Relaxed structures from a DFT study of the reaction Mg-O + NH3 → Mg-NH2 + H-O of one molecule with one Mg-O bond in amorphous CaMgSi2O6

They can include metastable forms, forms that only their symmetry keeps from distorting, and reference structures, such as a clean host or a free molecule. Many lattices were held, and may come from another functional. Learned potentials proposed many of the starting structures, and made any amorphous part.

A cell of the film with the gas or its products, at a minimum along the reaction's path (11 Ca, 3 H, 11 Mg, 1 N, 66 O and 22 Si atoms), relaxed in r2SCAN+rVV10:
114
Lattice="11.6196 -0.3585 -0.2594 -0.3562 11.3331 -0.1725 -0.2551 -0.1723 10.9692" pbc="T T T"
O 8.655 7.262 -0.29
O 10.873 8.871 -0.155
H 6.329 3.599 -0.142
Si 3.329 5.013 -0.102
Mg 4.068 7.758 -0.108
N 6.413 2.598 0.038
O 11.082 6.321 0.063
Si 7.55 10.475 0.105
Mg 8.488 2.278 0.236
Ca 4.27 0.067 0.297
O 2.417 6.252 0.337
Si 10.121 7.593 0.464
O 2.741 9.209 0.518
O 6.085 10.903 0.571
Ca 10.475 10.913 0.566
Si 1.711 2.526 0.743
H 5.861 2.403 0.873
O 4.565 4.928 0.959
O 8.807 4.252 1.236
O 2.507 1.273 1.312
O 8.43 9.864 1.299
Mg 0.878 6.18 1.579
O 1.103 3.633 1.79
O 9.769 7.493 2.043
O 4.171 7.903 2.07
Si 2.698 8.737 2.085
O 8.093 1.996 2.244
Mg 6.856 0.538 2.441
Si 8.07 3.592 2.525
Si 4.971 4.511 2.455
O 1.505 7.753 2.541
O 4.974 0.897 2.581
O 6.474 4.032 2.553
Mg 8.191 8.523 2.622
O 6.678 7.448 2.813
O 0.243 0.341 2.977
Mg 2.18 0.298 2.987
O 4 3.353 3.012
Mg 9.66 5.772 2.985
O -0.131 5.411 3.118
O 2.76 9.961 3.134
Si 0.355 3.88 3.23
Si 5.182 7.307 3.225
O 10.932 2.351 3.295
O 4.765 5.738 3.513
Si 4.49 1.948 3.704
O 8.701 4.282 3.829
O 6.683 10.707 3.785
Si 11.117 0.814 3.904
O 9.606 0.272 4.087
O 3.184 1.24 4.389
O 1.503 3.845 4.385
O 8.635 9.166 4.459
O 4.676 8.038 4.613
Ca 4.461 10.542 4.603
Si 8.069 10.743 4.613
O 9.98 6.818 4.744
Ca 0.709 7.751 4.678
O 5.619 2.219 4.817
Si 9.698 8.277 5.393
O 0.383 1.184 5.51
O 11.092 9.039 5.516
Ca 5.743 4.495 5.582
Mg 2.141 1.958 5.841
Si 1.49 4.697 5.782
O 1.937 6.23 5.797
Ca 9.133 4.798 5.947
O 7.274 6.2 5.906
O 8.129 -0.019 6.24
Si 4.7 7.826 6.246
Mg 6.67 1.384 6.318
O -0.034 4.573 6.415
O 7.522 3.363 6.574
O 3.393 8.758 6.618
O 2.499 3.79 6.659
O 6.13 8.521 6.657
O 5.119 0.184 6.836
O 8.832 8.212 6.802
O 4.604 6.37 6.933
Si 7.379 7.455 6.863
Ca 0.119 11.068 7.178
O 2.627 0.849 7.436
O 5.265 3.684 7.687
Mg 2.794 6.063 7.796
Si 4.082 0.333 8.059
Si 6.822 3.243 8.061
Si -0.124 4.788 8.083
O 10.015 4.951 8.06
Si 2.731 8.997 8.134
O 1.165 9.277 8.153
Ca 8.409 -0.07 8.427
O 7.039 1.672 8.361
O 7.2 6.963 8.411
O 10.622 0.494 8.472
Ca 3.236 2.986 8.571
O 1.018 5.801 8.561
O 0.199 3.284 8.71
O 3.586 10.235 8.736
Mg 5.558 5.537 8.768
O 3.031 7.681 9.012
O 7.128 4.338 9.213
Si 10.895 1.854 9.292
O 4.318 1.255 9.369
O 3.717 5.083 9.412
O 7.214 9.272 9.762
O 9.638 2.597 9.934
Si 7.083 7.642 9.894
Ca 0.721 7.739 9.89
Ca 9.106 4.811 10.099
H 5.713 1.942 10.211
O 5.653 7.103 10.362
O 8.566 0.2 10.713
O 0.235 1.716 10.838
O 2.38 3.347 10.772

A cell of the film with the gas or its products, at a minimum along the reaction's path (11 Ca, 3 H, 11 Mg, 1 N, 66 O and 22 Si atoms), relaxed in r2SCAN+rVV10:
114
Lattice="11.6196 -0.3585 -0.2594 -0.3562 11.3331 -0.1725 -0.2551 -0.1723 10.9692" pbc="T T T"
O 8.656 7.254 -0.273
Si 3.373 5.006 -0.086
Mg 4.085 7.842 -0.066
O 10.868 8.887 -0.126
O 11.084 6.337 0.096
Si 7.529 10.408 0.132
Ca 4.485 0.372 0.319
Mg 8.391 2.286 0.324
O 2.449 6.221 0.379
N 6.295 2.113 0.466
Si 10.116 7.607 0.495
O 2.637 9.161 0.559
Ca 10.446 10.923 0.633
H 6.068 3.066 0.745
O 6.044 10.642 0.658
Si 1.733 2.534 0.75
O 4.645 4.91 0.936
O 8.736 4.215 1.223
O 2.529 1.256 1.26
O 8.489 9.802 1.264
Mg 0.888 6.158 1.596
O 1.2 3.636 1.836
O 9.752 7.509 2.071
O 4.148 7.93 2.093
Si 2.635 8.705 2.12
Mg 6.753 0.734 2.272
O 8.171 2.034 2.431
Si 4.996 4.492 2.448
Si 8.109 3.635 2.598
O 1.485 7.691 2.613
Mg 8.15 8.523 2.627
O 6.508 4.099 2.713
O 4.867 0.736 2.764
O 6.644 7.434 2.837
O 4.017 3.3 2.909
O 0.306 0.318 3.015
Mg 2.241 0.285 2.953
O -0.142 5.374 3.086
Mg 9.758 5.867 3.102
Si 0.391 3.876 3.246
Si 5.144 7.285 3.23
O 2.661 9.891 3.223
O 10.992 2.327 3.284
O 4.694 5.721 3.496
Si 4.421 1.948 3.742
O 6.728 10.846 3.693
Si 11.169 0.805 3.923
O 8.776 4.373 3.861
O 9.671 0.248 4.084
O 3.072 1.334 4.401
Ca 4.545 10.486 4.42
O 1.493 3.898 4.453
O 8.583 9.182 4.464
O 4.666 8.014 4.63
Si 8.077 10.794 4.568
O 5.548 2.311 4.832
O 10.053 6.898 4.819
Ca 0.855 8.007 4.79
Si 9.687 8.357 5.416
Ca 5.785 4.553 5.52
O 11.039 9.188 5.542
O 0.361 1.233 5.57
Mg 2.076 2.079 5.843
Si 1.453 4.787 5.83
O 1.896 6.316 5.845
O 7.31 6.214 5.923
Ca 9.179 4.84 5.987
O 8.131 0.012 6.219
Mg 6.67 1.386 6.176
Si 4.681 7.829 6.265
O -0.06 4.626 6.473
O 7.601 3.288 6.602
O 3.361 8.746 6.625
O 5.112 0.142 6.681
O 2.463 3.892 6.728
O 6.114 8.521 6.682
O 8.808 8.279 6.828
O 4.598 6.374 6.949
Si 7.379 7.473 6.881
Ca 0.126 11.137 7.217
O 2.63 0.936 7.422
O 5.297 3.732 7.626
Mg 2.786 6.078 7.843
Si 4.079 0.318 7.897
Si 6.825 3.303 8.029
Si -0.143 4.827 8.148
O 9.993 4.987 8.121
Si 2.707 9.013 8.14
O 1.139 9.276 8.134
Ca 8.466 -0.184 8.423
O 6.903 1.651 8.358
O 7.209 6.939 8.418
O 10.611 0.493 8.53
Ca 3.29 3.008 8.549
O 1.009 5.827 8.624
O 3.532 10.306 8.673
H 5.973 1.41 8.774
O 0.139 3.308 8.762
Mg 5.562 5.555 8.814
O 3.043 7.726 9.046
O 4.592 1.283 9.109
O 7.12 4.293 9.246
Si 10.843 1.872 9.344
O 3.728 5.081 9.411
O 7.241 9.256 9.734
O 9.533 2.558 9.938
Si 7.095 7.63 9.899
Ca 0.731 7.788 9.961
Ca 9.091 4.803 10.166
O 5.654 7.111 10.362
H 5.728 1.944 10.468
O 8.459 0.192 10.73
O 2.424 3.326 10.761
O 0.192 1.778 10.897

A cell of the film after the reaction (11 Ca, 3 H, 11 Mg, 1 N, 66 O and 22 Si atoms), relaxed in r2SCAN+rVV10:
114
Lattice="11.6196 -0.3585 -0.2594 -0.3562 11.3331 -0.1725 -0.2551 -0.1723 10.9692" pbc="T T T"
O 8.665 7.225 -0.214
Si 3.335 4.999 -0.09
Mg 4.074 7.795 -0.075
O 10.847 8.879 -0.143
Mg 8.162 2.158 0.016
O 11.111 6.329 0.113
Si 7.527 10.378 0.153
Ca 4.557 0.512 0.317
N 6.116 2.306 0.254
O 2.415 6.22 0.354
Si 10.142 7.594 0.517
O 2.612 9.08 0.519
Ca 10.444 10.932 0.588
O 6.077 10.724 0.704
Si 1.697 2.553 0.768
O 4.574 4.924 0.967
H 6.118 2.913 1.065
O 2.532 1.313 1.301
O 8.486 9.833 1.317
O 8.855 4.551 1.409
Mg 0.898 6.14 1.622
O 1.142 3.687 1.827
O 8.142 2.084 2.099
O 9.829 7.513 2.106
O 4.181 7.93 2.083
Si 2.658 8.694 2.093
Mg 6.881 0.632 2.405
Si 8.116 3.649 2.529
Si 4.989 4.514 2.461
O 6.503 4.071 2.623
O 1.533 7.671 2.626
O 4.99 0.841 2.724
Mg 8.23 8.506 2.656
O 6.688 7.467 2.83
Mg 2.217 0.298 2.944
O 0.277 0.331 2.984
O 4.016 3.349 3.002
Mg 9.64 5.74 2.986
O 2.713 9.938 3.117
O -0.121 5.412 3.193
Si 5.188 7.314 3.227
O 10.965 2.335 3.29
Si 0.371 3.885 3.271
O 4.762 5.747 3.516
Si 4.476 1.97 3.754
O 6.721 10.84 3.81
Si 11.147 0.804 3.904
O 8.726 4.193 3.916
O 9.632 0.267 4.066
O 3.148 1.271 4.393
Ca 4.487 10.509 4.429
O 1.494 3.824 4.453
O 8.603 9.175 4.503
O 4.714 8.049 4.627
Si 8.102 10.773 4.629
Ca 0.657 7.732 4.699
O 9.927 6.816 4.796
O 5.584 2.313 4.872
Si 9.657 8.274 5.446
O 0.362 1.176 5.541
Ca 5.752 4.531 5.592
O 11.045 9.04 5.576
Mg 2.099 1.994 5.822
Si 1.466 4.702 5.84
O 1.896 6.234 5.843
Ca 9.169 4.762 5.986
O 7.305 6.148 5.979
Mg 6.697 1.359 6.216
O 8.195 0.009 6.273
Si 4.686 7.81 6.258
O -0.051 4.551 6.481
O 3.37 8.722 6.621
O 5.15 0.119 6.685
O 7.614 3.211 6.674
O 2.488 3.798 6.71
O 6.119 8.47 6.734
O 4.589 6.336 6.902
Si 7.366 7.406 6.936
O 8.788 8.23 6.867
Ca 0.126 11.06 7.206
O 2.636 0.855 7.394
O 5.328 3.71 7.712
Mg 2.798 6.058 7.828
Si 4.096 0.275 7.889
Si 6.853 3.246 8.103
O 10.004 4.967 8.126
Si 2.729 8.986 8.142
Si -0.141 4.784 8.152
O 1.163 9.264 8.174
Ca 8.474 -0.348 8.42
O 6.921 1.607 8.495
O 7.207 6.876 8.475
O 10.602 0.44 8.561
Ca 3.272 2.966 8.561
O 1.028 5.768 8.616
O 3.581 10.263 8.666
O 0.113 3.265 8.778
H 5.951 1.388 8.888
Mg 5.581 5.481 8.889
O 3.068 7.685 9.027
O 4.579 1.262 9.084
O 7.172 4.238 9.318
Si 10.817 1.832 9.36
O 3.721 5.048 9.417
O 7.189 9.182 9.8
O 9.514 2.534 9.965
Si 7.086 7.557 9.963
Ca 0.753 7.76 9.967
Ca 9.145 4.785 10.205
O 5.652 7.02 10.418
H 5.455 2.733 10.507
O 8.461 0.114 10.662
O 2.374 3.328 10.755
O 0.169 1.759 10.923

A cell of the film with the gas or its products, at a minimum along the reaction's path (11 Ca, 3 H, 11 Mg, 1 N, 66 O and 22 Si atoms), relaxed in r2SCAN+rVV10:
114
Lattice="10.9165 -0.1221 -0.0619 -0.1246 11.3665 -0.1936 -0.0607 -0.1931 11.0046" pbc="T T T"
O 2.155 9.836 -0.06
Mg 10.154 2.643 -0.021
N 8.147 3.636 0.195
Mg 2.49 7.903 0.197
O 8.223 8.579 0.245
H 7.943 4.628 0.35
O 9.216 6.06 0.253
Ca 9.89 10.298 0.48
O 3.684 0.65 0.87
O 9.028 1.068 0.855
Ca 2.468 2.737 0.914
Si 7.444 0.821 0.986
O 4.623 3.587 1.021
Si 8.558 7.238 1.084
Ca 5.995 8.678 1.128
Si 2.513 10.853 1.135
H 8.209 3.286 1.153
O 4.131 7.075 1.417
Ca 0.282 5.834 1.486
O 6.947 10.866 1.625
O 6.59 1.947 1.822
O 10.692 3.476 1.805
O 1.219 0.178 1.889
O 7.233 6.889 1.915
O 1.683 7.549 1.931
Si 5.553 3.158 2.217
O 9.817 7.484 2.163
O 3.178 10.11 2.411
Si 3.015 6.881 2.595
O 6.454 4.372 2.839
O 9.796 10.034 2.839
Ca 5.117 0.024 2.905
O 2.656 5.385 3.037
O 2.043 2.309 3.159
Si 10.271 3.015 3.293
Si 1.187 0.962 3.377
Si 9.967 8.547 3.381
O 5.893 8.887 3.356
O 10.527 1.381 3.513
O 4.779 2.442 3.503
O 8.645 3.145 3.531
Mg 7.056 7.109 3.817
Ca 8.521 0.286 3.945
O 3.402 7.89 3.894
Mg 1.987 9.445 3.931
Si 7.466 4.131 4.106
Mg 2.113 3.968 4.179
O 0.351 8.325 4.327
O 8.659 8.203 4.356
Si 4.773 8.6 4.454
O 1.647 0.011 4.576
O 0.111 3.9 4.564
O 6.332 0.752 4.731
O 7.954 5.515 4.745
Si 5.475 2.119 4.991
O 6.556 3.323 5.188
O 5.505 7.324 5.258
O 4.572 9.919 5.353
O 8.102 10.355 5.775
Si 8.655 8.837 5.88
O 2 9.183 5.933
O 1.035 6.534 5.986
Mg 6.184 10.855 6.045
O 4.351 1.885 6.096
O 2.498 4.223 6.064
O 8.951 1.909 6.197
Si 0.765 8.207 6.168
Mg 10.635 3.255 6.364
O 10.204 8.939 6.384
Ca 2.811 11.133 6.45
Mg 8.303 5.915 6.728
Si 2.171 5.651 6.761
O 3.568 6.47 6.842
Si 5.127 6.819 6.764
O 7.819 7.824 6.761
O 6.147 5.561 7
Ca 9.989 0.017 7.351
Si 8.263 2.689 7.434
Mg 3.473 3.053 7.418
O 9.049 4.141 7.467
O 0.572 2.194 7.642
O 6.712 3.075 7.75
O 5.404 7.99 7.849
O 0.943 8.005 7.92
O 6.29 0.177 8.035
O 1.628 5.112 8.208
Si 6.055 4.474 8.278
O 1.094 -0.151 8.351
O 9.477 6.657 8.49
O 3.466 9.809 8.46
O 4.525 4.204 8.631
O 2.974 1.611 8.675
O 8.548 1.647 8.71
Si 1.349 1.404 8.832
O 8.43 10.505 8.905
Si 7.524 0.359 9.05
Si 10.769 7.465 9.023
Ca 7.629 8.397 9.039
Si 4.42 8.621 9.045
Mg 1.53 9.628 9.038
O 6.911 5.201 9.427
Mg 8.96 5.009 9.525
Si 1.13 5.039 9.746
O 3.66 7.384 9.735
Ca 4.56 0.222 9.763
O 10.581 8.854 9.778
O 10.685 4.097 9.898
O 5.52 9.311 10.025
O 0.784 6.646 10.14
O 0.831 1.666 10.348
O 6.75 0.717 10.469
Ca 4.433 5.285 10.748
H 7.253 3.022 10.79
O 2.213 4.647 10.86

A cell of the film after the reaction (11 Ca, 3 H, 11 Mg, 1 N, 66 O and 22 Si atoms), relaxed in r2SCAN+rVV10:
114
Lattice="10.9165 -0.1221 -0.0619 -0.1246 11.3665 -0.1936 -0.0607 -0.1931 11.0046" pbc="T T T"
O 2.236 4.935 -0.022
O 2.083 9.889 -0.027
Mg 10.038 2.463 0.206
Mg 2.48 7.97 0.249
O 8.228 8.463 0.248
O 9.313 5.95 0.389
H 8.009 3.972 0.526
Ca 9.864 10.172 0.613
O 3.625 0.687 0.917
Si 7.429 0.808 0.991
O 9.035 0.893 0.98
Ca 2.438 2.79 0.999
O 4.596 3.622 1.057
Si 8.575 7.144 1.13
Ca 6.034 8.676 1.148
Si 2.459 10.886 1.181
O 4.122 7.094 1.459
O 6.861 10.867 1.632
Ca 0.326 5.842 1.694
O 6.608 1.984 1.775
O 10.733 3.441 1.842
O 1.175 0.202 1.961
O 7.238 6.854 1.962
O 1.679 7.612 1.979
Si 5.573 3.168 2.208
O 9.815 7.52 2.205
O 3.128 10.123 2.443
Si 3.001 6.913 2.629
Ca 5.081 0.024 2.923
O 6.453 4.377 2.866
O 9.765 10.043 2.953
O 2.578 5.423 3.065
O 2.05 2.313 3.238
Si 10.258 3.017 3.325
O 5.869 8.919 3.352
Si 1.18 0.975 3.451
O 4.795 2.443 3.495
Si 9.933 8.544 3.456
O 10.528 1.397 3.602
O 8.639 3.129 3.562
Mg 7.044 7.074 3.849
O 3.388 7.896 3.937
Ca 8.488 0.323 3.966
Mg 1.965 9.45 3.987
Si 7.463 4.12 4.128
Mg 2.102 3.985 4.225
O 8.625 8.168 4.406
O 0.327 8.309 4.386
Si 4.765 8.62 4.455
O 1.64 0.021 4.647
O 0.094 3.948 4.568
O 6.297 0.752 4.755
O 7.959 5.496 4.779
Si 5.453 2.129 4.998
O 6.553 3.312 5.217
O 5.535 7.367 5.256
O 4.523 9.926 5.358
O 8.025 10.325 5.788
Si 8.591 8.815 5.924
O 1.95 9.198 5.993
O 4.319 1.926 6.101
O 2.435 4.223 6.121
O 0.988 6.538 6.051
Mg 6.127 10.847 6.053
O 8.94 1.919 6.181
Si 0.716 8.217 6.216
Mg 10.563 3.243 6.325
O 10.144 8.947 6.415
Ca 2.807 11.137 6.495
O 3.566 6.506 6.725
Si 5.124 6.845 6.747
Si 2.179 5.687 6.77
Mg 8.292 5.878 6.771
O 7.785 7.777 6.801
O 6.101 5.559 6.975
Ca 9.873 -0.05 7.389
Si 8.228 2.673 7.444
Mg 3.487 3.084 7.46
O 9.041 4.113 7.47
O 6.713 3.145 7.834
O 0.464 2.44 7.877
O 5.332 8.009 7.853
O 6.125 0.154 8.045
O 0.871 8.031 7.964
Si 6.03 4.552 8.32
O 1.836 5.255 8.299
O 1.012 -0.05 8.354
O 3.389 9.825 8.505
O 8.458 1.486 8.591
O 9.422 6.642 8.595
O 2.912 1.654 8.704
O 4.511 4.234 8.683
O 8.275 10.365 8.792
Si 1.293 1.471 8.909
Si 7.414 0.252 9.006
H -0.002 3.576 8.986
Si 10.695 7.506 9.071
Ca 7.52 8.247 9.071
Si 4.347 8.623 9.064
Mg 1.442 9.693 9.061
O 6.801 5.445 9.419
O 10.8 4.16 9.637
Mg 8.819 4.955 9.678
Ca 4.505 0.227 9.825
Si 1.247 5.214 9.78
O 3.582 7.385 9.75
O 10.529 8.918 9.79
O 5.446 9.284 10.061
O 0.742 6.725 10.206
O 0.79 1.722 10.433
H 7.472 2.748 10.38
O 6.748 0.625 10.468
N 8.281 3.263 10.71
Ca 4.476 5.324 10.797

A cell of the film after the reaction (11 Ca, 3 H, 11 Mg, 1 N, 66 O and 22 Si atoms), relaxed in r2SCAN+rVV10:
114
Lattice="11.6196 -0.3585 -0.2594 -0.3562 11.3331 -0.1725 -0.2551 -0.1723 10.9692" pbc="T T T"
Si 3.313 5.091 -0.069
Mg 4.582 8.417 -0.081
O 10.913 8.948 -0.134
Si 7.402 10.277 -0.099
O 11.174 6.378 0.117
Ca 4.318 0.285 0.262
O 5.827 10.225 0.284
N 6.341 1.885 0.443
O 2.312 6.214 0.39
Si 10.205 7.642 0.474
Ca 10.355 10.981 0.51
O 2.817 9.322 0.57
Si 1.73 2.553 0.762
H 5.994 2.782 0.779
O 4.593 4.987 0.94
O 8.342 9.876 1.146
O 2.551 1.317 1.329
O 8.93 4.535 1.43
Mg 0.895 6.208 1.672
O 1.077 3.617 1.824
O 9.799 7.599 2.043
Mg 6.772 0.698 2.126
O 4.256 7.979 2.084
Si 2.756 8.766 2.107
O 6.502 4.037 2.441
Si 4.995 4.537 2.422
Mg 8.175 8.596 2.549
O 8.177 2.117 2.566
Si 8.104 3.801 2.578
O 1.565 7.78 2.568
O 4.951 0.78 2.758
O 6.744 7.425 2.783
O 0.274 0.378 2.935
O 4.04 3.346 2.928
Mg 2.231 0.3 2.971
Mg 9.679 5.87 3.011
H 8.906 1.77 3.118
O -0.13 5.433 3.168
Si 5.251 7.322 3.221
O 2.752 9.946 3.222
O 10.932 2.38 3.344
Si 0.361 3.91 3.264
O 4.815 5.751 3.506
O 6.784 10.765 3.474
Si 4.472 1.982 3.733
Si 11.186 0.825 3.891
O 8.658 4.407 3.944
O 9.627 0.348 3.977
O 3.131 1.334 4.391
O 1.499 3.875 4.429
O 8.649 9.228 4.399
Si 8.06 10.793 4.445
Ca 4.568 10.577 4.473
O 4.797 8.095 4.61
Ca 0.8 7.933 4.726
O 5.585 2.353 4.842
O 10.028 6.903 4.775
Si 9.689 8.357 5.388
O 0.386 1.181 5.526
O 11.055 9.159 5.554
Ca 5.716 4.592 5.675
Mg 2.114 2.05 5.836
Si 1.501 4.779 5.806
O 1.911 6.315 5.789
O 7.296 6.262 5.806
Ca 9.176 4.891 6.014
O 8.046 0.028 6.06
Si 4.712 7.846 6.238
Mg 6.674 1.46 6.267
O -0.014 4.613 6.462
O 7.555 3.413 6.635
O 3.416 8.788 6.612
O 2.535 3.876 6.666
O 5.141 0.253 6.763
O 4.571 6.365 6.82
O 8.78 8.298 6.788
O 6.125 8.502 6.782
Si 7.376 7.43 6.86
Ca 0.202 11.084 7.229
O 2.633 0.923 7.408
O 5.351 3.762 7.823
Mg 2.877 6.131 7.863
Si 4.107 0.42 7.988
Si 6.875 3.222 8.104
Si -0.082 4.815 8.133
O 10.053 4.947 8.149
Ca 8.45 -0.341 8.22
Si 2.81 9.044 8.151
O 1.233 9.259 8.181
O 7.155 1.633 8.369
O 7.307 6.73 8.354
O 10.609 0.461 8.487
Ca 3.174 3.048 8.6
O 1.08 5.816 8.59
O 0.206 3.279 8.732
O 3.617 10.343 8.691
Mg 5.631 5.341 9.149
O 3.225 7.794 9.086
O 4.381 1.374 9.262
Si 10.912 1.825 9.304
O 3.703 5.112 9.436
O 7.236 4.031 9.477
O 7.352 9.101 9.544
Si 7.245 7.494 9.802
O 9.649 2.511 9.997
Ca 0.926 7.757 10.039
Mg 7.789 1.995 10.301
Ca 9.263 4.748 10.254
O 5.826 7.02 10.371
O 8.259 0.092 10.495
H 5.638 1.632 10.484
O 8.543 7.032 10.632
O 0.287 1.703 10.826
O 2.399 3.383 10.81

A cell of the film with the gas or its products, at a minimum along the reaction's path (11 Ca, 3 H, 11 Mg, 1 N, 66 O and 22 Si atoms), relaxed in r2SCAN+rVV10:
114
Lattice="11.6196 -0.3585 -0.2594 -0.3562 11.3331 -0.1725 -0.2551 -0.1723 10.9692" pbc="T T T"
O 2.485 3.679 -0.1
O 10.787 8.803 -0.147
Si 3.198 5.15 0.017
O 8.604 7.216 -0.016
Mg 4.035 7.835 -0.011
H 1.705 10.421 0.018
O 0.355 2.137 0.074
O 11.078 6.297 0.194
Si 7.588 10.479 0.201
O 2.312 6.424 0.392
Ca 4.353 0.3 0.477
Ca 10.587 10.929 0.529
Si 10.122 7.567 0.612
O 6.163 11.084 0.609
O 2.858 9.303 0.703
Si 1.608 2.729 0.916
O 4.362 5.064 1.134
O 8.434 9.936 1.441
O 2.475 1.539 1.512
O 8.938 4.702 1.478
O 8.014 2.199 1.78
Mg 0.858 6.245 1.752
O 1.055 3.906 1.933
O 9.901 7.567 2.221
O 4.215 7.95 2.245
O 6.443 4.108 2.288
Si 2.761 8.802 2.261
Si 8.042 3.722 2.392
Mg 6.918 0.725 2.473
Si 4.974 4.608 2.546
O 5.02 1.045 2.671
O 1.548 7.825 2.682
Mg 8.304 8.582 2.746
O 6.774 7.534 2.884
O 0.244 0.4 3.034
Mg 2.189 0.407 3.106
Mg 9.529 5.778 3.093
O 4.04 3.486 3.227
O 2.79 10.066 3.267
O 10.922 2.427 3.373
Si 0.312 4.004 3.399
O -0.167 5.545 3.401
Si 5.294 7.384 3.352
O 4.928 5.808 3.658
Si 4.534 2.052 3.83
Si 11.118 0.876 3.947
O 8.52 4.134 3.895
O 6.67 10.927 3.883
O 9.597 0.349 4.151
O 3.24 1.316 4.516
O 1.49 3.873 4.52
O 8.536 9.241 4.625
Ca 0.492 7.71 4.703
O 4.851 8.164 4.738
Ca 4.449 10.631 4.75
Si 8.054 10.844 4.701
O 9.762 6.826 4.879
O 5.664 2.317 4.952
O 0.398 1.234 5.552
Si 9.553 8.281 5.559
O 10.958 9.027 5.649
Mg 2.142 2.063 5.92
Ca 5.613 4.515 5.9
Si 1.47 4.777 5.891
O 1.831 6.323 5.878
Ca 9.039 4.657 6.02
O 7.249 6.096 6.159
O 8.153 0.077 6.343
Si 4.712 7.852 6.349
Mg 6.689 1.427 6.42
O -0.063 4.574 6.498
O 3.454 8.854 6.696
O 2.531 3.91 6.763
O 4.494 6.363 6.878
O 5.125 0.323 7.009
O 7.483 3.245 6.958
O 8.736 8.203 7.004
O 6.12 8.43 6.969
Si 7.341 7.334 7.136
Ca 0.112 11.113 7.174
O 2.605 0.957 7.543
Mg 2.809 6.105 7.889
O 5.267 3.685 8.048
O 9.984 4.999 8.14
O 1.15 9.261 8.109
Si 4.052 0.447 8.214
Si -0.165 4.802 8.157
Si 2.732 9.058 8.185
Si 6.759 3.083 8.427
Ca 8.471 -0.317 8.467
O 10.668 0.49 8.595
O 1.011 5.784 8.627
Ca 3.094 3.056 8.736
O 7.214 6.779 8.684
O 7.05 1.531 8.817
O 0.159 3.297 8.776
O 3.514 10.326 8.829
O 3.023 7.754 9.089
Si 10.843 1.891 9.384
Mg 5.597 5.303 9.361
O 4.246 1.37 9.536
O 3.651 5.165 9.554
H 0.634 10.309 9.605
O 7.071 3.973 9.771
O 9.532 2.625 9.9
Ca 0.629 7.652 9.898
O 7.145 9.18 9.941
Si 7.054 7.563 10.133
Ca 9.118 4.808 10.241
H 1.609 0.36 10.35
N 0.782 10.839 10.467
O 5.621 7.014 10.594
O 8.646 0.09 10.667
Mg 7.896 1.939 10.698

A cell of the film after the reaction (11 Ca, 3 H, 11 Mg, 1 N, 66 O and 22 Si atoms), relaxed in r2SCAN+rVV10:
114
Lattice="11.6196 -0.3585 -0.2594 -0.3562 11.3331 -0.1725 -0.2551 -0.1723 10.9692" pbc="T T T"
O 10.904 8.848 -0.207
O 8.669 7.298 -0.059
O 0.325 1.995 -0.003
Si 7.609 10.509 0.147
O 11.061 6.363 0.156
H 1.632 10.237 0.19
Ca 4.359 -0.062 0.271
Si 3.101 5.053 0.269
O 2.216 6.365 0.381
O 3.047 8.956 0.55
Si 10.156 7.67 0.587
Ca 10.627 10.906 0.558
N 1.585 11.179 0.561
O 6.185 11.012 0.668
Si 1.31 2.92 0.868
O 8.598 9.882 1.229
O 8.799 4.775 1.377
O 7.805 2.282 1.693
O 0.529 4.07 1.716
O 3.683 4.727 1.744
Mg 0.767 6.293 1.746
H 3.23 2.064 1.771
O 2.245 2.161 1.947
O 6.224 4.28 1.944
O 4.69 1.405 2.174
Si 7.818 3.828 2.236
O 9.916 7.684 2.198
Si 2.94 8.656 2.154
O 4.386 7.808 2.283
Mg 6.751 0.78 2.49
O 1.665 7.78 2.666
Mg 8.232 8.782 2.71
Mg 2.118 0.223 2.781
Si 4.903 4.565 2.773
Mg 9.238 5.944 3.016
O 6.991 7.377 2.957
O 3.004 10.017 3.042
O 0.173 0.463 3.076
O 11.222 5.278 3.136
Si 0.081 4.103 3.321
Si 5.481 7.348 3.392
O 10.795 2.486 3.451
O 6.926 10.54 3.465
Si 4.552 1.827 3.732
O 8.17 4.244 3.775
O 5.05 5.814 3.802
O 4.518 3.455 3.913
Si 11.086 0.931 4.007
O 1.446 3.993 4.219
O 9.574 0.413 4.293
O 3.241 1.143 4.399
O 5.905 1.317 4.457
Ca 0.408 7.627 4.568
O 8.694 9.203 4.617
Si 8.049 10.735 4.601
O 5.051 8.204 4.75
Ca 4.413 10.533 4.793
O 9.715 6.754 4.895
O 0.378 1.265 5.598
Si 9.604 8.212 5.58
Si 1.478 4.674 5.705
O 11.049 8.876 5.71
O 1.785 6.245 5.755
Mg 2.191 1.891 5.866
Ca 5.517 4.603 5.894
Ca 8.984 4.622 5.878
O 7.89 -0.155 6.22
O 7.227 6.082 6.18
Mg 6.642 1.311 6.347
Si 4.772 7.875 6.335
O -0.024 4.448 6.38
O 2.566 3.782 6.528
O 3.496 8.894 6.63
O 7.288 3.193 6.751
O 4.435 6.386 6.776
O 4.987 0.449 6.951
O 8.752 8.187 7.011
O 6.133 8.399 7.076
Si 7.372 7.307 7.164
Ca 0.103 11.045 7.214
O 2.508 0.913 7.561
Mg 2.655 6.27 7.565
Si -0.131 4.699 8.035
O 10.022 4.914 8.009
O 5.222 3.775 8.069
Si 3.976 0.501 8.208
Si 2.792 9.075 8.155
O 1.222 9.303 8.203
Si 6.698 3.059 8.299
Ca 8.393 -0.399 8.39
O 10.581 0.421 8.534
O 1.09 5.638 8.53
O 7.011 1.503 8.642
O 0.151 3.193 8.688
Ca 3.04 3.187 8.716
O 7.288 6.737 8.702
O 3.613 10.328 8.781
O 3.091 7.678 8.915
Si 10.796 1.824 9.297
O 4.156 1.425 9.517
Mg 5.715 5.227 9.517
O 7.164 3.881 9.648
O 9.559 2.634 9.867
Ca 0.699 7.673 9.912
O 7.127 9.213 9.861
O 3.882 5.116 10.053
Si 7.108 7.6 10.106
Ca 9.174 4.849 10.165
O 8.584 0.157 10.578
Mg 7.854 1.998 10.604
O 5.727 6.99 10.618
Mg 3.814 7.338 10.727
O 2.023 3.528 10.8
H 1.424 0.271 10.92
